DFT results

Crystal  Case  Functional  Remark  O 1s BE shift (initial state only) vs. mean O BE of the defect-free film [eV]  Initial-state contribution to the O 1s binding energy shift, referenced to the same atom with no defect present [eV]
reduced-density amorphous InGaZnO4 (ρ = 4.75 g cm⁻³)  O atom (bonded to 1 In and 2 Ga; 3.96 Å from the defect) at an O vacancy (charge +2; the missing O was bonded to 1 In, 1 Ga and 1 Zn; nearest metals Zn at 2.0 Å, In at 2.3 Å, Ga at 2.9 Å, Zn at 3.2 Å and Ga at 3.3 Å)  r2SCAN  not checked against measurements; a learned potential made the glass; without the cell's charged background, about 0.2 eV higher per unit of positive charge; with the core hole its sign may differ  0.24  -0.04